Simulation summary

- Cs2PbCl3I in I4mm: DFT (r2SCAN) hole mass (harmonic mean over directions) 0.454 m_e, highest zone-centre vibration of the computed cell 170.9 cm⁻¹
- Ca3Al2Se6 in R3: optB86b-vdW hole mass (harmonic mean over directions) 2.727 m_e
- RbCN in Pmmn: DFT (r2SCAN) hole mass (harmonic mean over directions) 3.650 m_e
- Mg2Zn4S2TeSe3 in C2: MGGAC hole mass (harmonic mean over directions) 0.490 m_e
- Sr2ZnO2Br2 in C2/m: r2SCAN+D3(BJ)-ATM hole mass (harmonic mean over directions) 1.847 m_e
- La2Hf2O5Se2 in I4/mmm: DFT (LDA) hole mass (harmonic mean over directions) 0.516 m_e
- TiMnSn2O8 in Immm: DFT (r2SCAN) hole mass (harmonic mean over directions) 1.600 m_e, largest spin moment on one atom 2.674 μB
- K4Se3S in P3m1: r2SCAN+D3(BJ) hole mass (harmonic mean over directions) 0.953 m_e, highest zone-centre vibration of the computed cell 359.5 cm⁻¹, energy of mixing from KS and KSe in the P63/mmc structure 4.914 meV/atom
- MgGa2SnN4 in I-42m: N12 hole mass (harmonic mean over directions) 0.401 m_e
- Sn3Ge3S3Te2Se in Cm: DFT (r2SCAN) hole mass (harmonic mean over directions) 0.314 m_e, highest zone-centre vibration of the computed cell 223.1 cm⁻¹, energy of mixing from SnGeSTe and SnGeSSe in the R3m structure 0.084 meV/atom
- AsSI in C2/m: rVV10 (remark: doubtful) hole mass (harmonic mean over directions) 0.493 m_e
- CsPH2 in Imm2: DFT (PBEsol) hole mass (harmonic mean over directions) 0.623 m_e
- Pb2Sn2S3Te in Amm2: rVV10 (remark: doubtful: the gap is so narrow that the bands may be inverted) hole mass (harmonic mean over directions) 0.127 m_e
- Na2SrI4 in C2/m: DFT (PBEsol) hole mass (harmonic mean over directions) 1.697 m_e, shear modulus (Hill average) 4.99 GPa, Young's modulus (Hill average) 13.18 GPa, Poisson's ratio (Hill average) 0.321, longitudinal speed of sound in a polycrystal 2.208 km/s
- Cs2NaAlBr6 in Fm-3m: r2SCAN+D3(BJ)-ATM (remark: doubtful) hole mass (harmonic mean over directions) 1.235 m_e
- Cd2Zn3S4Se in Imm2: rMS-RPBEl hole mass (harmonic mean over directions) 0.406 m_e
- Pt3S4Se2 in P3m1: r2SCAN+rVV10 hole mass (harmonic mean over directions) 1.030 m_e
- Cs2La2SSe3 in P3m1: DFT (r2SCAN) hole mass (harmonic mean over directions) 0.936 m_e
- K2Li4BiAs in Pmm2: rSCAN hole mass (harmonic mean over directions) 0.284 m_e
- Ba2MgF6 in I4/mmm: DFT (PBEsol) (remark: doubtful) hole mass (harmonic mean over directions) 2.350 m_e
- Sr2SBr2 in R-3m: vdW-DF-cx hole mass (harmonic mean over directions) 0.862 m_e, shear modulus (Hill average) 11.13 GPa, Young's modulus (Hill average) 27.83 GPa, elastic constant C11 49.41 GPa, elastic constant C12 12.28 GPa
- Cs3KH4O4 in P1: DFT (PBEsol) (remark: doubtful: it relaxed to a cell whose proportions differ from the given one's by over 8%) hole mass (harmonic mean over directions) 2.200 m_e, shear modulus (Hill average) 11.17 GPa, Young's modulus (Hill average) 28.97 GPa, highest zone-centre vibration of the computed cell 3326 cm⁻¹, energy of mixing from KHO and CsHO in the Cmc21 structure 13.78 meV/atom, Poisson's ratio (Hill average) 0.297
- NaBaAgSnTe3S in P1: TASK hole mass (harmonic mean over directions) 1.143 m_e
- NaGeAs in R3m: N12 hole mass (harmonic mean over directions) 0.349 m_e, shear modulus (Hill average) 23.79 GPa, Young's modulus (Hill average) 58.18 GPa, elastic constant C11 90.19 GPa, elastic constant C12 17.43 GPa